Calculated properties

Calculations on Ge₂NdRe₂ (Imma, orthorhombic) with r2SCAN (remark: 4f levels left out) yield a computed bandgap of 0.0 eV. Calculations on Na₂NiO₂ (Cmc2₁, orthorhombic) with HSE06+D3 yield a computed bandgap of 4.0 eV.